Calculated properties

Compound & System & Functional & Remark & E$_{act}$ vs. separately adsorbed reactants [eV] \\
\hline
CH$_{3}$C(CH)O* + O* -> CH$_{3}$C(C)O* + OH* on Rh (111) & - & optB88-vdW//rev-vdW-DF2 & the same calculation in rev-vdW-DF2 missed its lab check & 1.58 \\
reaction Ru(acac)3* + O* → Ru(acac)2* + CH3C(O)2CHC(CH3)O* on Ru(0001) precovered with 5.0 O per nm² & 1.59 nm² cell, acac: acetylacetonate & r²SCAN+rVV10//rev-vdW-DF2 & the same calculation in rev-vdW-DF2 missed its lab check on clean surfaces' barriers; the barrier may be far too high, as the path may not begin at the reactant's lowest pose; the barrier may be too low, as DFT didn't follow the whole path; DFT didn't follow the whole path & 1.92 \\
reaction CuI* + Al* → AlI* + Cu* on Cu(111) & - & RPBE//rev-vdW-DF2 & close to its periodic image, so may depend on the cell's size; a lower minimum lies just before the saddle; the top lies below the separated reactants or products & -0.22 \\
the reaction MoH2Cp2* + H* → MoHCp2* + H2* on Si-terminated tetragonal MoSi2(112) & - & RPBE//rev-vdW-DF2 & - & 1.01 \\
CH$_{3}$C(O)CHCHCHCH* + O* -> CH$_{2}$C(O)CHCHCHCH* + OH* on Ir (211) & - & optB88-vdW//rev-vdW-DF2 & the same calculation in rev-vdW-DF2 missed its lab check; the barrier may be too low, as DFT didn't follow the whole path & 1.15 \\
W(110) surface reaction step WOF$_{4}$(s) + AlH$_{3}$(s) → AlH$_{3}$F(s) + WOF$_{3}$(s), with (s) denoting an adsorbed surface species & - & r²SCAN+rVV10//rev-vdW-DF2 & the same calculation in rev-vdW-DF2 missed its lab check & 0.39 \\
CH$_{3}$CCHC(CH$_{3}$)O* + O* -> CH$_{3}$CCHC(CH$_{2}$)O* + OH* on Mo (110) & - & optB88-vdW//rev-vdW-DF2 & the same calculation in rev-vdW-DF2 missed its lab check & 1.53 \\
elementary step Al(CH$_{3}$)$_{2}$Cl* + CuCl* → Al(CH$_{3}$)$_{2}$Cl$_{2}$* + Cu* on Al-terminated θ-CuAl$_{2}$(001) & - & r²SCAN+rVV10//rev-vdW-DF2 & the same calculation in rev-vdW-DF2 missed its lab check; further bonds break past the saddle & 0.47 \\
surface reaction TiBr$_{4}$* + AlH$_{2}$* → AlH$_{2}$Br* + TiBr$_{3}$* on the Al-terminated γ-TiAl(110) surface & - & rev-vdW-DF2 & this method missed its lab check & 0.27 \\
Al(CH$_{3}$)$_{2}$Cl* + TiBr$_{4}$* → Al(CH$_{3}$)$_{2}$BrCl* + TiBr$_{3}$* on Al$_{3}$Ti(110) (Al termination) & - & rev-vdW-DF2 & this method missed its lab check; an adsorbate has partly split; the program warned about an electronic state; only an estimate, as no saddle converged & 0.62 \\
Ta(CH$_{3}$O)$_{2}$(NH)* + H* → Ta(CH$_{3}$O)(NH)* + CH$_{3}$OH* on the N-terminated ε-TaN(10$\bar{1}$1) surface & - & r²SCAN+rVV10//rev-vdW-DF2 & the same calculation in rev-vdW-DF2 missed its lab check; the saddle is only one stage's, and another may be higher; DFT didn't follow the whole path & 3.14 \\
Ti(NH)Cl$_{4}$* + H* → Ti(NH)Cl$_{3}$* + HCl* step on the (100) surface of TiN with mixed N/Ti termination & - & RPBE//rev-vdW-DF2 & only an estimate, as no saddle converged; a reactant or product has no intact minimum & 1.28 \\
the reaction Mo(N(CH3)2)* + H* → Mo* + HN(CH3)2* on Si-terminated Mo5Si3(110) & - & rev-vdW-DF2 & this method missed its lab check; only an estimate, as no saddle converged & 1.66 \\
CH$_{2}$CHCH* + O* -> CHCHCH* + OH* on Ni (111) & - & r²SCAN+rVV10//rev-vdW-DF2 & the same calculation in rev-vdW-DF2 missed its lab check & 1.14 \\
reaction Ti(CH3CH(CH3)O)* + H* → Ti* + CH3CH(CH3)OH* on Si-terminated C49-TiSi2(021) (axes a < c < b) & - & RPBE//rev-vdW-DF2 & only an estimate, as no saddle converged & 2.22 \\
surface reaction Al(N(CH₃)₂)3(ads) + RhCl₃(ads) → Al(N(CH₃)₂)3Cl(ads) + RhCl₂(ads) on Al/Rh-terminated RhAl(110) & - & RPBE//rev-vdW-DF2 & only an estimate, as no saddle converged & 0.58 \\